formula & symmetry & case & theory & result \\
\hline
trigonal Ge$_3$C & P-3m1, no. 164 & - & r2SCAN meta-GGA & density of states within about 0.2 eV of the Fermi level 0.092 states/eV per atom \\
tetragonal RhNi$_2$Ag$_3$ & P4/mmm, no. 123 & - & DFT-LDA & density of states within about 0.2 eV of the Fermi level 1.395 states/eV per atom; spin polarisation near the Fermi level -38.53 %; largest spin moment on one atom 0.416 μB \\
cubic Zr$_2$RuRh & Fm-3m, no. 225 & - & DFT-LDA & density of states within about 0.2 eV of the Fermi level 0.772 states/eV per atom; mean Fermi velocity 3.851 10⁵ m/s \\
tetragonal TiRhCuSi$_2$ & I-4m2, no. 119 & using the ZrRhCuSi$_2$ cell parameters & HSE06 hybrid DFT & density of states within about 0.2 eV of the Fermi level 0.399 states/eV per atom \\